Simulation summary

Crystal & Space group & Functional & Remark & Formation energy from the elements [eV/atom] \\
\hline
Fe2PtCo & Pmmm & r2SCAN+rVV10 & doubtful: it includes the strain energy of another functional's geometry & -0.16 \\